Calculated properties

Crystal  Symmetry  Case  Theory  Remark  Formation energy [eV]
Zn4Se3Te  I-42m  point defect Te_{i}[0], 32-atom cell, from the pure elements  LDA  doubtful: it includes the strain energy of another functional's geometry  2.16
W2AgCuAl8 intermetallic  P312  point defect V_{W}[0] (next to 9 Al and 3 Cu), 36-atom cell, from the pure elements  HSE06  doubtful: it includes the strain energy of another functional's geometry  1.14
Mg3RhPt2In3 intermetallic  P31m  point defect Pt_{Rh}[0], 54-atom cell, from the pure elements  r2SCAN  doubtful: it includes the strain energy of another functional's geometry  -0.35
Zr2N2O  I4/mmm  neutral N interstitial, 25-atom cell, from the pure elements  HSE06  doubtful: it includes the strain energy of another functional's geometry  2.80